Formula	Case	Theory	Remark	ΔE$_{seg}$ from a substitutional site in bulk NiSi$_{2}$ (negative = attractive) [eV]
Co replacing Si at the Σ5 (210) symmetric tilt boundary about [001] in fluorite-structured NiSi$_{2}$	Si substitutional site, 0.2 Å off the boundary plane, 1 solute/1.30 nm²	r²SCAN	not checked against measurements	-0.45